We ran harmonic transition-state theory on rev-vdW-DF2 on the reaction Ti(CH3NCH2)(N(CH3)2)3* → Ti(N(CH3)2)3* + CH3NCH2* on Si/Ti-terminated C54-TiSi2(131) (axes a < b < c) (remark: this method missed its lab check on barriers) and found that its log10 k_fwd (s⁻¹) at 200 °C is 9.3, its log10 k_fwd (s⁻¹) at 300 °C is 10.0, its log10 k_fwd (s⁻¹) at 400 °C is 10.4 and its log10 of the reverse rate coefficient in s⁻¹ per surface site at 300 °C, for unit coverages of the reacting species is -2.2.
When cluster of 3 Re atoms on Mo(110) (most stable configuration found, no reaction with the surface) is calculated with r2SCAN+rVV10 (remark: this method missed its lab check), the energy gain per atom on clustering of isolated adatoms (positive if clustering is favorable) is 0.21 eV, the energy to remove one atom from the cluster as an isolated adatom is 0.50 eV, the E/atom above the bulk metal is 1.25 eV and the mean adsorption energy per atom relative to free atoms (positive = exothermic) is 6.71 eV.
When Mn5 cluster adsorbed on clean TaC(100) (most stable configuration found, no reaction with the surface) is calculated with r2SCAN+rVV10 (remark: this method missed its lab check), the energy gain per atom on clustering of isolated adatoms (positive if clustering is favorable) is 0.77 eV, the energy to remove one atom from the cluster as an isolated adatom is 0.79 eV, the mean adsorption energy per atom relative to free atoms (positive = exothermic) is 2.96 eV and the energy cost of dividing into two surface-bound clusters with 3 and 2 atoms is 1.20 eV.
We ran DFT-LDA on boron-doped anatase TiO2 (16 f.u. cell, 3 Ti → B, 1 additional B inserted interstitially) (lowest-energy configuration found, zero stress) (remark: the same calculation in r2SCAN+rVV10 missed its lab check; the rutile cell can't hold a distortion that may lower it; these methods wrongly put other TiO2 phases below rutile) and found that its total energy with respect to the rutile phase is 44.2 meV per formula unit.
When the band of the rock of CH3 bonded to Si (the highest in wavenumber of 3 such; 3 modes per cell) at the reacting site before the step O-SiMe3* + BCl3 → O-BCl2* + SiMe3Cl (earlier: SiMe3(NMe2) binds at O-H and loses NMe2 as HNMe2) on α-cristobalite SiO2(101) surface with 4.9 single silanol groups per nm² (1.6 nm² surface cell) is calculated with r2SCAN+rVV10, the weight of the assigned motion in the band is 68 %.
When a Zn atom (bonded to 4 O at 1.92 to 2.01 Å) in amorphous In-Zn oxide (In:Zn = 1:5) (defect-free, quenched sample 3) is calculated with r2SCAN with semicore states (remark: such values missed their lab check; a learned potential made the glass; the sign means little, as η is near 1), the C_Q (e²qQ/h) of ⁶⁷Zn is -14.7 MHz.
When the magnesium-strontium pair (Mg_Hf–Sr_Hf) in ordered Hf0.5Zr0.5O2 (space group Pc, monoclinic) (polar orthorhombic phase, Hf and Zr in alternate (001) planes, charge -1, spin 1/2, about C1 symmetry, nucleus: Sr with 7 O at 2.32 to 2.49 Å, part of the defect, 3.2 Å from the atom with the most spin) is calculated with HSE06 hybrid DFT (remark: this charge is never the stable one), the spin-up minus spin-down electron count in the atom's Voronoi cell is 0.010 electrons, the l = 0 projected spin population in the atom's PAW sphere is 0.005 electrons, the l = 1 component of the spin population in the atom's PAW sphere is 0.006 electrons, the N_d↑ − N_d↓ in the atom's PAW sphere is 0.004 electrons and the f-projected spin magnetization within the atom's PAW sphere is 0.001 electrons.
When the aluminum-aluminum pair (Al_Ga–Al_Ga) in β-gallium sesquioxide (charge 0, on the Ga site with 6 O at 1.94 to 2.08 Å, atom: Al with 6 O at 1.88 to 2.01 Å, part of the defect) is calculated with HSE06 ΔSCF on r2SCAN geometries (remark: such values missed their lab check, which had only other elements), the Al 2p BE shift referenced to the aluminum-on-gallium defect with charge 0 is 0.02 eV.
When an O atom (neighbours In at 2.10 Å (which has 4 O), Zn at 2.10 Å (4 O), In at 2.14 Å (5 O), In at 2.59 Å (5 O); 2.38 Å from the defect) at an O vacancy with one H 2.4 Å away (charge 0; as H on metal; the missing O was bonded to 2 In and 1 Zn; the metals nearest to the vacant site are In at 1.8 Å, Zn at 1.8 Å, In at 2.4 Å, In at 3.1 Å and Zn at 3.7 Å) in amorphous In-Zn oxide (In:Zn = 1:2) is calculated with LAK on r2SCAN geometries (remark: a learned potential made the glass; this form is never the stable one in HSE06), the site-projected s spin magnetisation (PAW sphere) is 0.005 electrons and the p contribution to the atom's net spin in its projector augmented-wave (PAW) sphere is 0.048 electrons.
When a surface Ga atom (bonded to 3 As, and to O of the adsorbate; 0.5 Å below the adsorbate-free surface's top heavy atom) beside intact adsorbed iPrOH on bare GaAs(110) (coverage 0.74 per nm²) is calculated with r2SCAN+rVV10, the Ga-As bond length (min) is 2.43 angstrom, the distance from Ga to its farthest bonded As neighbor is 2.45 angstrom and the gallium–oxygen bond distance to the adsorbate is 2.06 angstrom.
We ran TASK on r2SCAN geometries on GaN (hexagonal, P63mc) with 6.25% Hf occupancy on the Ga site (2.7×10²¹ cm⁻³) (periodic dopants in charge state q = 0, undoped lattice parameters from r2SCAN, w/o SOC) (remark: not checked against measurements) and found that its M_rms·V_cell for dopant scattering of electrons (q = 0.61 Å⁻¹, states 1.21 eV from E_c) is 32 eV Å³.
We ran HISS + one-dimensional multiphonon theory with HSE06 coupling on the fluorine-hydrogen pair (F_O–H_i) in α-aluminum(III) oxide (μ_tot(q = +1) = 1 μB, μ_tot(q = 0) = 0 μB) (remark: one charge is never the lowest (negative U); one vibration describes it poorly; such values missed their lab check badly, and real capture can be far faster) and found that its hole-capture cross section of the 0 charge state at 300 K, direct multiphonon process is 4.5e-19 cm².